First-principles data

| crystal | space group | system | theory | calculated smallest direct gap [eV] |
|---|---|---|---|---|
| Na2HgBr2I2 | P1 | on the lattice of Ag2HgBr2I2 | GW (G₀W₀@r²SCAN) | 4.387 |
| HgBe4SSe4 | R3m | - | LDA | 0.639 |
| AlSiCN | P3m1 | under an applied pressure of 4 GPa | GW (G₀W₀@r²SCAN) | 6.029 |
| barium selenite | P21/m | - | MGGAC | 4.639 |
| BaSr3Cl4F4 | I4mm | - | DD-r²SCANH | 7.599 |
| CSi11 | P-4m2 | - | HSE06 | 0.441 |
| YVSe4 | I41/amd | - | MS2 | 0.740 |
| InGeAsS | P3m1 | - | CAM-B3LYP | 3.486 |
| SiGe | Amm2 | - | HSE06 | 1.133 |
| Mg2ZnPb3Se3Te3 | P31m | - | HSE06 | 1.546 |
| InGaAl2N4 | P-42m | under an applied pressure of 5 GPa | HSE06 | 3.301 |
| AlB6N4P3 | R3m | - | HSE06 | 2.011 |